DFT results

olivine-type CaYGaO4 [Pnma] (at 600 K) was studied in r²SCAN, where its median mean free path of heat carriers equals 31 nm, its thermal-conductivity-weighted median phonon group velocity equals 3.4 km s⁻¹ and its median heat-carrier lifetime equals 7.6 ps.
Within r²SCAN+rVV10, triclinic Pd2CrO6 [P-1, No. 2] (at 300 K) is found to have a median mean free path of heat carriers of 41 nm, a thermal-conductivity-weighted median phonon group velocity of 4.2 km s⁻¹ and a median heat-carrier lifetime of 9.6 ps.